{"compound": "Rh", "space_group": "Fm-3m", "system": "freestanding 0.67 nm thick membrane with (110) surface orientation, made, thickness: 5 atomic layers, adsorbate: O (ordered, top side only), coverage: 9.8 atoms/nm²", "method": "PBEsol on rescaled r2SCAN geometries", "remark": "functionals differ widely on its moments", "density of states at the Fermi level (per atom of the conductor) [states/(eV atom)]": 1.80}
{"compound": "W", "space_group": "Im-3m", "system": "randomly distributed O interstitials, N_defects/N_sites = 3.0/100", "method": "DFT-PBEsol", "density of states at the Fermi level [states/(eV atom)]": 0.47}
{"compound": "Mo2N", "space_group": "I41/amd", "system": "randomly placed O atoms on N sites, 3.1 per 100 lattice sites, or 9% of the N sites", "method": "LDA on PBEsol geometries", "remark": "the perfect host distorts too; even the perfect host changes shape in PBEsol, so it may not keep this structure", "density of states at the Fermi level [states/(eV atom)]": 0.60}
{"compound": "Al2Cu", "space_group": "I4/mcm", "system": "freestanding NW (wire axis ∥ [110], D = 1.48 nm), 102 atoms/cell, cell formula Al68Cu34", "method": "RPBE on rescaled r2SCAN geometries", "density of states at the Fermi level [states/(eV atom)]": 0.472}
{"compound": "Ta", "space_group": "Im-3m", "system": "randomly placed P atoms on Ta sites, 6.0 per 100 lattice sites", "method": "r2SCAN on PBEsol geometries", "density of states at the Fermi level [states/(eV atom)]": 0.98}
{"compound": "Si2Ti", "space_group": "Cmcm", "system": "randomly distributed O interstitials, N_defects/N_sites = 12.1/100", "method": "LDA on PBEsol geometries", "remark": "a cell changed shape, which a film might not allow", "density of states at the Fermi level [states/(eV atom)]": 0.41}
{"compound": "Cu", "space_group": "Fm-3m", "system": "freestanding 1.79 nm thick membrane with (100) surface orientation, made, 10 monolayers", "method": "DFT-r2SCAN", "density of states at the Fermi level [states/(eV atom)]": 0.288}
{"compound": "Ir", "space_group": "Fm-3m", "system": "randomly distributed H interstitials, N_defects/N_sites = 2.9/100", "method": "DFT-PBEsol", "density of states at the Fermi level [states/(eV atom)]": 0.85}
{"compound": "CTa", "space_group": "Fm-3m", "system": "randomly distributed Si_Ta substitutional defects, concentration 12% on the tantalum sublattice, 5.8 per 100 sites overall", "method": "r2SCAN on PBEsol geometries", "density of states at the Fermi level [states/(eV atom)]": 0.27}
{"compound": "PTa", "space_group": "I4_1md", "system": "freestanding 0.57 nm thick membrane with (001) surface orientation, made, 4-atomic-layer slab, asymmetrically terminated, topmost layer Ta", "method": "PBEsol on rescaled r2SCAN geometries", "remark": "functionals differ widely on its moments", "density of states at the Fermi level [states/(eV atom)]": 0.982}
{"compound": "CoSi", "space_group": "P2_13", "system": "randomly distributed Si_Co substitutional defects, concentration 6% on the cobalt sublattice, 3.1 per 100 sites overall", "method": "r2SCAN on PBEsol geometries", "density of states at the Fermi level [states/(eV atom)]": 0.37}
{"compound": "SiV3", "space_group": "Pm-3n", "system": "randomly distributed V vacancies, concentration 8% on the vanadium sublattice, 6.2 per 100 sites overall", "method": "r2SCAN on PBEsol geometries", "density of states at the Fermi level [states/(eV atom)]": 0.99}